Computed values

compound; space group; case; method; remark; result
Fe5Co3Pt2; P4/mmm, No. 123; -; SevenNet-l3i5 (machine-learned potential); -; enthalpy of formation -0.1 eV per atom
MnIr2Al3; P4/mmm, No. 123; -; LDA+SOC; -; "DOS within ~0.4 eV of EF 0.389 states/eV per atom; largest on-site spin moment 2.129 Bohr magnetons; maximum magnitude of the site-projected orbital moment 0.048 Bohr magnetons"
Li3YAs2; C2/m; Se substituting for As, 1 in 8; DFT (r2SCAN); -; "theoretical largest energy gap near the Fermi level 0.616 eV; theoretical energy separation between the highest filled and lowest empty states 0.000 eV"
Rb2AgAsS4; P-1; neutral Ag vacancy, 32-atom cell, from the pure elements; DFT-LDA; doubtful: it includes the strain energy of another functional's geometry; formation enthalpy 1.2 eV
Y2GeMoO8; I-4, No. 82; La_Y (site 2 of 2), x_La = 10%; r2SCAN50; -; "theoretical largest energy gap near the Fermi level 7.476 eV; theoretical energy separation between the highest filled and lowest empty states 7.476 eV"
Fe7GaAl4(10-10) surface; P-3m1, No. 164; slab thickness = 7.0 Å; HISS; doubtful: the cells may differ in a second way, such as a distortion that only some of them made, so their differences needn't come from the stated change; net magnetic moment μ 1.6 Bohr magnetons per atom
Ag3PSe4; Pmn21; Bi substituting for Ag (site 2 of 2), 1 in 12; DFT-LDA; doubtful: it includes the strain energy of another functional's geometry; energy of substitution 0.6 eV
pyrite-type PbO2; Pa-3, No. 205; Mg_Pb, x_Mg = 12.5%; DFT (r2SCAN); -; "total magnetization of the cell 2.031 Bohr magnetons; largest on-site spin moment 0.288 Bohr magnetons"
CuBSSe; Cc, No. 9; -; DFT (PBEsol); -; "theoretical largest energy gap near the Fermi level 1.281 eV; theoretical energy separation between the highest filled and lowest empty states 1.281 eV"
MAX-phase Nb2GaC; -; Cd_Ga, substitution level 1/8; r2SCAN+D3(BJ); -; DOS within ~0.4 eV of EF 0.383 states/eV per atom
Hf4O(110) surface; Fdd2, No. 43; slab thickness = 14.9 Å; DFT (PBEsol); -; theoretical energy gap 0.0 eV
V8Co; I4/mmm; (110) surface, 18.5 Å film; DFT (r2SCAN); -; theoretical energy gap 0.0 eV
TaNbSn; I4mm; (110) surface, 12.4 Å film; r2SCAN+SOC; -; DOS within ~0.2 eV of EF 0.940 states/eV per atom
ordered Sn2.5Ge0.5N4; R-3m, No. 166; -; DFT (r2SCAN); -; incompressibility 192 GPa
Ca2SnO4; Pbam, No. 55; C_O (5-fold site), substitution level 1/32; DFT (r2SCAN); -; "unit-cell edge length a 5.751 Å; b 9.771 Å; c 3.278 Å; average nearest-neighbor distance at the doped site 2.104 Å; relative change in mean atomic volume 1.073 %"
ordered Cd0.5Zn1.5SnO4; R-3m, No. 166; -; DFT (PBEsol); doubtful: the result may have an error that comes from the set-up or the analysis; theoretical largest energy gap near the Fermi level 0.648 eV
paraelectric SnPS3; -; As_P, substitution level 1/8; DD-RSH-CAM; doubtful: the cells may differ in a second way, such as a distortion that only some of them made, so their differences needn't come from the stated change; "theoretical largest energy gap near the Fermi level 2.929 eV; theoretical energy separation between the highest filled and lowest empty states 2.929 eV"
CaPt4Ag; F-43m, No. 216; neutral H_i, pure-element reservoirs, 24-atom supercell; BEEF-vdW; doubtful: it includes the strain energy of another functional's geometry; formation enthalpy 0.7 eV
Mg2MoWSe8; P2; -; TPSS; doubtful: it includes the strain energy of another functional's geometry; ΔH_mix relative to MgMoSe4 (P2/c) and MgWSe4 (P2/c) -0.308 meV per atom
AlSi2O6; C222, No. 21; neutral V_Al, supercell size: 36 atoms; DFT (r2SCAN); -; DOS within ~0.4 eV of EF 0.702 states/eV per atom
Mn2FeGaC; P4/mmm, No. 123; -; hybrid DFT (HSE06); -; "DOS within ~0.4 eV of EF 0.256 states/eV per atom; spin polarization near the Fermi level -3.38 %; largest on-site spin moment 3.406 Bohr magnetons"
Ru2RhNi2Al5(110) surface; P4mm, No. 99; slab thickness = 8.4 Å; TM; -; DOS within ~0.2 eV of EF 0.577 states/eV per atom
NiGaF6; R-3, No. 148; -; DFT (PBEsol); -; "DOS within ~0.4 eV of EF 0.360 states/eV per atom; spin polarization near the Fermi level 76.70 %; largest on-site spin moment 0.803 Bohr magnetons"
PoBiBr; P3m1, No. 156; two-dimensional (2D) nanosheet, 1-layer slab; HSE06+D3(BJ); -; theoretical energy gap 2.0 eV